Computed values

Calculations on the niobium molybdenum germanide Nb2MoGe2 (space group P4/mbm, #127) with r²SCAN yield a bulk modulus B of 197 GPa.
Calculations on the zinc germanide Zn2Ge (space group Fm-3m, #225) with MACE-MPA-0 (machine-learned potential) yield a bulk modulus B of 61 GPa.
Calculations on the gadolinium nickel aluminum germanide Gd3NiAl3Ge2 (space group P-62m, #189) with MACE-MPA-0 (machine-learned potential) yield a bulk modulus B of 80 GPa.
With MACE-MPA-0 (machine-learned potential), we obtain for Ge2ZrSnO6 (space group Pm, #6) a bulk modulus B of 99 GPa.
Calculations on La2AsBi (space group P4/mmm, #123) (at the lattice parameters of Y2AsBi) with r²SCAN yield a bulk modulus B of 111 GPa.
With PBEsol, we obtain for VPt3 (space group Pm-3m) a bulk modulus B of 274 GPa.
With PET-OMat-S (machine-learned potential), we obtain for the tungsten platinum cobalt silicide W2PtCo2Si4 (space group P3m1, #156) a bulk modulus B of 183 GPa.
With PBEsol, we obtain for the zirconium tin oxide ZrSn2O6 (space group P-31m, #162) a bulk modulus B of 193 GPa.
Calculations on BaSiOSe2 (space group P212121) (on the lattice of SrSiOSe2) with PBEsol yield a bulk modulus B of 49 GPa.
Calculations on intermetallic Pt7Ni (space group I4/mmm, #139) with SevenNet-l3i5 (machine-learned potential) (remark: not the ground state) yield a bulk modulus B of 248 GPa.
With PET-OMat-S (machine-learned potential), we obtain for the nickel telluride NiTe5 (space group Cmmm, #65) a bulk modulus B of 18 GPa.
With PET-MAD-S 1.6 (machine-learned potential), we obtain for La4SbAs2Te (space group P2/m, #10) a bulk modulus B of 54 GPa.
With PET-OMat-S (machine-learned potential), we obtain for vacancy-ordered double perovskite Rb2SnCl6 a bulk modulus B of 10 GPa.
With PET-OMat-S (machine-learned potential), we obtain for CsKGe2H6 (space group Pm, #6) (at the lattice parameters of RbKGe2H6) a bulk modulus B of 14 GPa.
Calculations on intermetallic Y2Pd6In (space group P-3m1, #164) with SevenNet-0 (machine-learned potential) yield a bulk modulus B of 101 GPa.
With r²SCAN, we obtain for intermetallic Pt8Li (space group I4/mmm, #139) a bulk modulus B of 242 GPa.